| crystal | symmetry | method | G$_{Hill}$ [GPa] | VRH-averaged elastic modulus E [GPa] | second-order elastic constant C$_{11}$ [GPa] | second-order elastic constant C$_{12}$ [GPa] | second-order elastic constant C$_{13}$ [GPa] | second-order elastic constant C$_{33}$ [GPa] |
|---|---|---|---|---|---|---|---|---|
| SnCd2Se3 | I4/mmm | PET-OMAD-S (machine-learned potential) | 26.77 | 70.42 | 95.01 | 58.07 | 35.29 | 124.8 |
| GeSi4C5 | P3m1 | PET-MAD-S 1.6 (machine-learned potential) | 170.2 | 398.9 | 457.4 | 102.3 | 50.34 | 502.4 |